Simulation summary

formula, space group, theory, formation energy per atom [eV/atom]
BCl2CsO3Zn2, R32, HSE06, -1.98